Calculated properties

We ran r²SCAN+rVV10 on the removal of one surface atom as GeCl4(g) on initially bare Si0.5Ge0.5(100), with buckled dimers (p(2×2)), after adsorbing 3.3 Cl per nm² (1.23 nm² cell) (remark: not checked against measurements; an upper bound; one random arrangement of the alloy) and found that its energy required for removal at the least strongly held site found, any ligands being taken from the surface is 6.75 eV. We ran RPBE//r²SCAN+rVV10 on the removal of one surface atom as AuF(g) on gold (111) surface, bare before adsorption, with 4.6 × 10¹⁴ F atoms/cm² adsorbed (0.87 nm² surface cell) (remark: not checked against measurements; an upper bound) and found that its energy required for removal at the least strongly held site found, any ligands being taken from the surface is 1.80 eV. We ran HSE06//r²SCAN+rVV10 on the removal of one surface atom as NH3(g) on GaN(10-10), with one OH on each top Ga and one H on each top N, after adsorbing 8.1 HCl per nm² (0.99 nm² cell) (remark: not checked against measurements; a rebuilt layer, which a real surface needn't reach; an upper bound) and found that its energy required for removal at the least strongly held site found, any ligands being taken from the surface is 2.65 eV. When the removal of one surface atom as SiBr4(g) on initially clean Si(111)-(2×2) adatom–rest-atom surface after adsorption of 5.2 Br atoms per nm² (1.53 nm² surface cell) is calculated with HSE06//r²SCAN+rVV10 (remark: not checked against measurements; a rebuilt layer, which a real surface needn't reach; an upper bound), the energy required for removal at the least strongly held site found, any ligands being taken from the surface is 4.93 eV. When the removal of one surface atom as H2O(g) on surface formed by adsorbing HCl on bare Cu2O(111) at an areal density of 7.3 nm⁻² (1.24 nm² surface cell) is calculated with r²SCAN+rVV10 (remark: not checked against measurements; a rebuilt layer, which a real surface needn't reach; an upper bound), the energy required for removal at the least strongly held site found, any ligands being taken from the surface is 1.03 eV. We ran HSE06//r²SCAN+rVV10 on the removal of one surface atom as GeBr(g) on partially Br-substituted Ge(110):H (one H per top Ge atom, 2.2 H nm⁻² exchanged for Br) (1.36 nm² surface cell) (remark: not checked against measurements; an upper bound) and found that its energy required for removal at the least strongly held site found, any ligands being taken from the surface is 4.27 eV. When the removal of one surface atom as SiF4(g) on HF/β-Si3N4(0001) (reconstructed, initially bare, HF coverage 9.3 nm⁻²) (1.50 nm² surface cell) is calculated with RPBE//r²SCAN+rVV10 (remark: not checked against measurements; a rebuilt layer, which a real surface needn't reach; an upper bound), the energy required for removal at the least strongly held site found, any ligands being taken from the surface is 1.48 eV. We ran r²SCAN+rVV10 on the removal of one surface atom as RhCl(g) on rhodium (100) surface, bare before adsorption, with 13.9 × 10¹⁴ Cl atoms/cm² adsorbed (1.15 nm² surface cell) (remark: not checked against measurements; a rebuilt layer, which a real surface needn't reach; an upper bound; r2SCAN+rVV10's magnetism here may be an artefact) and found that its energy required for removal at the least strongly held site found, any ligands being taken from the surface is 4.45 eV. We ran RPBE//r²SCAN+rVV10 on the removal of one surface atom as Ag(g) on silver (100) surface, bare before adsorption, with 3.0 × 10¹⁴ F atoms/cm² adsorbed (1.33 nm² surface cell) (remark: not checked against measurements; an upper bound) and found that its energy required for removal at the least strongly held site found, any ligands being taken from the surface is 2.09 eV. We ran RPBE//r²SCAN+rVV10 on the removal of one surface atom as Si(g) on (11-20) face of 4H-SiC, initially bare, after uptake of 14.9 S per square nanometre (1.07 nm² surface cell) (remark: not checked against measurements; a rebuilt layer, which a real surface needn't reach; an upper bound) and found that its energy required for removal at the least strongly held site found, any ligands being taken from the surface is 4.86 eV. We ran HSE06//r²SCAN+rVV10 on the removal of one surface atom as ZrF4(g) on F-modified m-ZrO2(001) with 7.5 nm⁻² bridge-bonded F, after 2:1 F-for-O substitution of 5.6 O nm⁻² (1.07 nm² surface cell) (remark: not checked against measurements; an upper bound) and found that its energy required for removal at the least strongly held site found, any ligands being taken from the surface is 1.96 eV. When the removal of one surface atom as WF5(g) on W(110), with half a layer of O in threefold hollows (2×1), after adsorbing 14.2 F per nm² (1.13 nm² cell) is calculated with rev-vdW-DF2//r²SCAN+rVV10 (remark: not checked against measurements; a rebuilt layer, which a real surface needn't reach; an upper bound), the energy required for removal at the least strongly held site found, any ligands being taken from the surface is 2.43 eV. When the removal of one surface atom as WO2Cl2(g) on initially clean monoclinic WO3(001) with 3.7 × 10¹⁴ O atoms per cm² replaced, each by 2 Cl atoms (1.08 nm² surface cell) is calculated with HSE06//r²SCAN+rVV10 (remark: not checked against measurements; an upper bound), the energy required for removal at the least strongly held site found, any ligands being taken from the surface is 2.42 eV. We ran RPBE//r²SCAN+rVV10 on the removal of one surface atom as InCl(g) on initially clean InP(110) after adsorption of 1.4 Cl atoms per nm² (1.47 nm² surface cell) (remark: not checked against measurements; a rebuilt layer, which a real surface needn't reach; an upper bound) and found that its energy required for removal at the least strongly held site found, any ligands being taken from the surface is 1.73 eV. We ran RPBE//r²SCAN+rVV10 on the removal of one surface atom as MgF2(g) on fluorinated MgO(111) with a bridging-F density of 13.1 nm⁻² and a HF coverage of 6.6 nm⁻² (0.92 nm² surface cell) (remark: not checked against measurements; a rebuilt layer, which a real surface needn't reach; an upper bound) and found that its energy required for removal at the least strongly held site found, any ligands being taken from the surface is 3.29 eV. We ran r²SCAN+rVV10 on the removal of one surface atom as IrF6(g) on iridium (100) surface, bare before adsorption, with 10.2 × 10¹⁴ F atoms/cm² adsorbed (1.18 nm² surface cell) (remark: not checked against measurements; an upper bound) and found that its energy required for removal at the least strongly held site found, any ligands being taken from the surface is 6.42 eV. When the removal of one surface atom as LaF3(g) on HF-covered hexagonal La2O3(0001) (11.6 HF per nm², starting from the bare surface) (1.20 nm² surface cell) is calculated with RPBE//r²SCAN+rVV10 (remark: not checked against measurements; a rebuilt layer, which a real surface needn't reach; an upper bound), the energy required for removal at the least strongly held site found, any ligands being taken from the surface is 2.16 eV. We ran rev-vdW-DF2//r²SCAN+rVV10 on the removal of one surface atom as GaH2(g) on initially bare GaAs(110), after adsorbing 17.7 H per nm² (1.35 nm² cell) (remark: not checked against measurements; a rebuilt layer, which a real surface needn't reach; an upper bound) and found that its energy required for removal at the least strongly held site found, any ligands being taken from the surface is 3.46 eV. We ran RPBE//r²SCAN+rVV10 on the removal of one surface atom as CH(g) on mono-H diamond(100)-(2×1), one H per dimer atom (1.01 nm² surface cell) (remark: not checked against measurements; an upper bound) and found that its energy required for removal at the least strongly held site found, any ligands being taken from the surface is 10.02 eV. We ran HSE06//r²SCAN+rVV10 on the removal of one surface atom as YF3(g) on Y2O3(111) (bixbyite phase, fluorinated, 3.1 μ-F/nm²) + 4.1 adsorbed HF/nm² (1.94 nm² surface cell) (remark: not checked against measurements; a rebuilt layer, which a real surface needn't reach; an upper bound) and found that its energy required for removal at the least strongly held site found, any ligands being taken from the surface is 6.01 eV. When the removal of one surface atom as H2O(g) on HBr/TiO2(110) (rutile, 3.5 molecules nm⁻² adsorbed on the clean surface) (1.15 nm² surface cell) is calculated with HSE06//r²SCAN+rVV10 (remark: not checked against measurements; a rebuilt layer, which a real surface needn't reach; an upper bound; sensitive to the slab's thickness), the energy required for removal at the least strongly held site found, any ligands being taken from the surface is 1.14 eV. We ran RPBE//r²SCAN+rVV10 on the removal of one surface atom as H2O(g) on OH-bearing a-SiO2 + 2.8 HF(ads)/nm² in a rearranged geometry (1.45 nm² surface cell) (remark: not checked against measurements; a rebuilt layer, which a real surface needn't reach; an upper bound; one patch of a glass that a learned potential made) and found that its energy required for removal at the least strongly held site found, any ligands being taken from the surface is 0.34 eV. When the removal of one surface atom as H2O(g) on α-MoO3(010) following HCl adsorption on the bare surface to θ = 7.0 nm⁻² (1.29 nm² surface cell) is calculated with HSE06//r²SCAN+rVV10 (remark: not checked against measurements; a rebuilt layer, which a real surface needn't reach; an upper bound; the slab may be too thin), the energy required for removal at the least strongly held site found, any ligands being taken from the surface is 0.72 eV. We ran r²SCAN+rVV10 on the removal of one surface atom as ZrBr(g) on initially clean ZrN(100) after adsorption of 1.2 Br atoms per nm² (0.84 nm² surface cell) (remark: not checked against measurements; an upper bound) and found that its energy required for removal at the least strongly held site found, any ligands being taken from the surface is 8.78 eV. When the removal of one surface atom as GeCl4(g) on HCl/GeO2(110) (rutile, 5.6 molecules nm⁻² adsorbed on the clean surface) (1.07 nm² surface cell) is calculated with rev-vdW-DF2//r²SCAN+rVV10 (remark: not checked against measurements; an upper bound; sensitive to the slab's thickness), the energy required for removal at the least strongly held site found, any ligands being taken from the surface is 1.75 eV. We ran r²SCAN+rVV10 on the removal of one surface atom as TiS(g) on initially clean TiN(100) after adsorption of 1.4 S atoms per nm² (0.71 nm² surface cell) (remark: not checked against measurements; a rebuilt layer, which a real surface needn't reach; an upper bound) and found that its energy required for removal at the least strongly held site found, any ligands being taken from the surface is 7.50 eV. When the removal of one surface atom as H2O(g) on initially bare (111)-oriented bixbyite In2O3 after a surface uptake of 6.8 × 10¹⁴ H atoms/cm² (1.78 nm² surface cell) is calculated with rev-vdW-DF2//r²SCAN+rVV10 (remark: not checked against measurements; a rebuilt layer, which a real surface needn't reach; an upper bound; electrons probably enter the slab's conduction band, so it's sensitive to the cell and method), the energy required for removal at the least strongly held site found, any ligands being taken from the surface is 1.24 eV. When the removal of one surface atom as SiCl4(g) on initially bare CoSi2(111), ending in a Si-Co-Si trilayer, after adsorbing 8.2 Cl per nm² (1.10 nm² cell) is calculated with RPBE//r²SCAN+rVV10 (remark: not checked against measurements; an upper bound), the energy required for removal at the least strongly held site found, any ligands being taken from the surface is 1.96 eV. When the removal of one surface atom as NbF(g) on NbN(100), starting from the clean surface, with 1.3 N per nm² each exchanged for 3 F (0.78 nm² surface cell) is calculated with RPBE//r²SCAN+rVV10 (remark: not checked against measurements; an upper bound), the energy required for removal at the least strongly held site found, any ligands being taken from the surface is 6.82 eV. We ran RPBE//r²SCAN+rVV10 on the removal of one surface atom as Cu(g) on copper (100) surface, bare before adsorption, with 3.9 × 10¹⁴ S atoms/cm² adsorbed (1.01 nm² surface cell) (remark: not checked against measurements; an upper bound) and found that its energy required for removal at the least strongly held site found, any ligands being taken from the surface is 3.58 eV. When the removal of one surface atom as Nb(g) on niobium (110) surface, bare before adsorption, with 9.8 × 10¹⁴ Br atoms/cm² adsorbed (0.92 nm² surface cell) is calculated with RPBE//r²SCAN+rVV10 (remark: not checked against measurements; an upper bound), the energy required for removal at the least strongly held site found, any ligands being taken from the surface is 5.80 eV. When the removal of one surface atom as AlCl3(g) on surface formed by adsorbing HCl on bare AlN(10-10) at an areal density of 9.7 nm⁻² (0.93 nm² surface cell) is calculated with r²SCAN+rVV10 (remark: not checked against measurements; a rebuilt layer, which a real surface needn't reach; an upper bound), the energy required for removal at the least strongly held site found, any ligands being taken from the surface is 0.85 eV.